[DFT (r2SCAN)] RhSbTe (Pmn21): reflectivity R(λ = 589 nm) = 51.23 %, refractive index n (λ = 589 nm) = 4.821, k at 589 nm = 2.378, refractive index n (λ = 193 nm) = 1.492, k at 193 nm = 1.873
[SG4] Pb2SeS3 (Pmc21): reflectivity R(λ = 589 nm) = 41.41 %, refractive index n (λ = 589 nm) = 3.983, k at 589 nm = 1.536, refractive index n (λ = 193 nm) = 1.330, k at 193 nm = 1.922
[SCAN] TaCu (Pm-3m): reflectivity R(λ = 589 nm) = 52.22 %, refractive index n (λ = 589 nm) = 3.084, k at 589 nm = 3.023, refractive index n (λ = 193 nm) = 1.828, k at 193 nm = 2.412
[hybrid DFT (HSE06)] CdZnSbN₃ (Cm, No. 8): reflectivity R(λ = 589 nm) = 20.96 %, refractive index n (λ = 589 nm) = 2.626, k at 589 nm = 0.378, refractive index n (λ = 193 nm) = 2.160, k at 193 nm = 1.002
[DFT-PBEsol] L10 IrNb, uniaxially strained by +2% along [001], zero transverse strain: reflectivity R(λ = 589 nm) = 57.26 %, k at 589 nm = 3.515, refractive index n (λ = 193 nm) = 1.123, k at 193 nm = 2.499
[DFT (r2SCAN)] Cd2WNbN4 (P-6m2), at 10 GPa: reflectivity R(λ = 589 nm) = 32.53 %, refractive index n (λ = 589 nm) = 3.457, refractive index n (λ = 193 nm) = 2.949, k at 193 nm = 2.255
[DFT-PBEsol] Al₂Au₂Ba (P4/nmm, No. 129), at 0.5 GPa: reflectivity R(λ = 589 nm) = 65.94 %, refractive index n (λ = 589 nm) = 1.938, k at 589 nm = 3.759, refractive index n (λ = 193 nm) = 0.948, k at 193 nm = 1.846
[rev-vdW-DF2] CdAgCsS₂ (I4̄m2, No. 119): reflectivity R(λ = 589 nm) = 21.30 %, refractive index n (λ = 589 nm) = 2.667, k at 589 nm = 0.329, refractive index n (λ = 193 nm) = 2.006, k at 193 nm = 1.956
[HSE06+BSE] MgSiO₃ post-perovskite, at 4.5 GPa: reflectivity R(λ = 589 nm) = 8.668 %, refractive index n (λ = 589 nm) = 1.835; vs expt.: MgSiO3 (clinoenstatite, P21/c) at ambient pressure: refractive index = 1.654 (at 589 nm)
[DFT-PBEsol] Cu₅Ag₄Co (P3m1, No. 156): reflectivity R(λ = 589 nm) = 72.04 %, refractive index n (λ = 589 nm) = 1.310, k at 589 nm = 3.660, refractive index n (λ = 193 nm) = 0.908, k at 193 nm = 1.502
[hybrid DFT (HSE06)] SnZnNa₂S₄ (I4̄2m, No. 121): reflectivity R(λ = 589 nm) = 13.88 %, refractive index n (λ = 589 nm) = 2.188, k at 589 nm = 0.000, refractive index n (λ = 193 nm) = 2.472, k at 193 nm = 1.276
[SG4] W₄SO₇ (R3, No. 146): reflectivity R(λ = 589 nm) = 55.54 %, refractive index n (λ = 589 nm) = 1.880, k at 589 nm = 2.936, refractive index n (λ = 193 nm) = 2.128, k at 193 nm = 1.385
[DFT-PBEsol] Hf₅Si₃ (P6₃/mcm, No. 193), at the lattice parameters of Ti₅Si₃: reflectivity R(λ = 589 nm) = 51.85 %, refractive index n (λ = 589 nm) = 3.953, k at 589 nm = 2.883, refractive index n (λ = 193 nm) = 2.213, k at 193 nm = 2.144
[DFT (r2SCAN)] Sb2S2Se (Immm): reflectivity R(λ = 589 nm) = 56.86 %, refractive index n (λ = 589 nm) = 4.804, k at 589 nm = 3.295, refractive index n (λ = 193 nm) = 1.015, k at 193 nm = 1.411
[DFT (r2SCAN)] Ga₂MgTe₄ (I422, No. 97), at 4 GPa: reflectivity R(λ = 589 nm) = 41.47 %, refractive index n (λ = 589 nm) = 4.327, k at 589 nm = 1.093, refractive index n (λ = 193 nm) = 1.396, k at 193 nm = 2.516
[DFT (r2SCAN)] Co5Ru4 (I4/mmm): reflectivity R(λ = 589 nm) = 67.88 %, refractive index n (λ = 589 nm) = 3.297, k at 589 nm = 4.753, refractive index n (λ = 193 nm) = 0.896, k at 193 nm = 2.163
[DFT-PBEsol] Zn₂LaGeC (Cmcm, No. 63), +1.6% (001) biaxial strain, out-of-plane dimension fixed: reflectivity R(λ = 589 nm) = 48.82 %, refractive index n (λ = 589 nm) = 3.192, k at 589 nm = 2.716, refractive index n (λ = 193 nm) = 1.216, k at 193 nm = 2.029
[mTASK] PdLa₂BaO₅ (P4/mbm, No. 127): reflectivity R(λ = 589 nm) = 13.88 %, refractive index n (λ = 589 nm) = 2.188, k at 589 nm = 0.000, refractive index n (λ = 193 nm) = 2.224, k at 193 nm = 1.226
[r2SCAN+D3(BJ)] SiS₂ (Pa3̄, No. 205): reflectivity R(λ = 589 nm) = 42.74 %, refractive index n (λ = 589 nm) = 4.390, k at 589 nm = 1.270, refractive index n (λ = 193 nm) = 2.549, k at 193 nm = 2.732
[vdW-DF2] Cr3Si-type Nb₃Si, +2.4% (111) biaxial strain, out-of-plane dimension fixed: reflectivity R(λ = 589 nm) = 59.29 %, refractive index n (λ = 589 nm) = 3.787, k at 589 nm = 3.780, refractive index n (λ = 193 nm) = 1.638, k at 193 nm = 3.082
[DFT-PBEsol] Al₆In₂Sb₅As₃ (P3m1, No. 156), biaxially strained by -1.5% in the (0001) plane: reflectivity R(λ = 589 nm) = 39.66 %, refractive index n (λ = 589 nm) = 4.359, k at 589 nm = 0.420, refractive index n (λ = 193 nm) = 0.929, k at 193 nm = 2.316
[DFT-PBEsol] RuBiO₃ (Pm3̄m, No. 221): reflectivity R(λ = 589 nm) = 51.14 %, refractive index n (λ = 589 nm) = 1.875, k at 589 nm = 2.661, refractive index n (λ = 193 nm) = 1.966, k at 193 nm = 2.311
[DFT (r2SCAN)] Al₆NbTi (Cmme, No. 67), at 4 GPa: reflectivity R(λ = 589 nm) = 52.25 %, refractive index n (λ = 589 nm) = 4.546, k at 589 nm = 2.706, refractive index n (λ = 193 nm) = 1.385, k at 193 nm = 3.288
[DFT-PBEsol] CuAg₄Ir₃ (P2/m, No. 10): reflectivity R(λ = 589 nm) = 68.30 %, refractive index n (λ = 589 nm) = 2.231, k at 589 nm = 4.209, refractive index n (λ = 193 nm) = 1.329, k at 193 nm = 1.583
[DFT (r2SCAN)] PtCo₃Fe₄B₄ (Amm2, No. 38) (remark: doubtful: two programs disagree under PBEsol): reflectivity R(λ = 589 nm) = 55.01 %, k at 589 nm = 3.297, k at 193 nm = 1.935
[DFT (r2SCAN)] Ti2Co3Ni2Al3 (P4mm), at 4 GPa (remark: doubtful: the cells may be in different spin or electronic states, so their differences needn't come from the stated change): reflectivity R(λ = 589 nm) = 43.71 %, refractive index n (λ = 589 nm) = 3.190, k at 589 nm = 2.261, refractive index n (λ = 193 nm) = 1.695, k at 193 nm = 2.184
[G0W0+BSE] BaZrO3 (I4/mcm), +6.75% shear strain between [100] and [001]: reflectivity R(λ = 589 nm) = 14.56 %, refractive index n (λ = 589 nm) = 2.234
[rSCAN] VMgO₃ (Cmcm, No. 63), -3% (010) biaxial strain, out-of-plane dimension fixed: reflectivity R(λ = 589 nm) = 15.76 %, refractive index n (λ = 589 nm) = 2.291, k at 589 nm = 0.221, refractive index n (λ = 193 nm) = 1.939, k at 193 nm = 1.056
[hybrid DFT (HSE06)] ScAgS2O8 (C2/m): reflectivity R(λ = 589 nm) = 5.955 %, refractive index n (λ = 589 nm) = 1.646, k at 589 nm = 0.000, refractive index n (λ = 193 nm) = 1.961, k at 193 nm = 0.105
[DFT-PBEsol] Mo₃Sr₂O₈ (C2/m, No. 12), at the lattice parameters of Sr₂Ti₃O₈ (remark: doubtful: a control may not isolate what it is meant to, or may not be quite as described): reflectivity R(λ = 589 nm) = 8.581 %, refractive index n (λ = 589 nm) = 1.724, k at 589 nm = 0.350, refractive index n (λ = 193 nm) = 2.213, k at 193 nm = 0.929
[DFT-PBEsol] Hg₂Cd₂Se₃S (Pm, No. 6), at the lattice parameters of Mg₂Hg₂Se₃S: reflectivity R(λ = 589 nm) = 28.21 %, refractive index n (λ = 589 nm) = 3.085, k at 589 nm = 0.710, refractive index n (λ = 193 nm) = 2.168, k at 193 nm = 1.561
[revTPSS] Al₂Ti (Cmmm, No. 65): reflectivity R(λ = 589 nm) = 56.33 %, refractive index n (λ = 589 nm) = 3.129, k at 589 nm = 3.408, refractive index n (λ = 193 nm) = 1.230, k at 193 nm = 3.165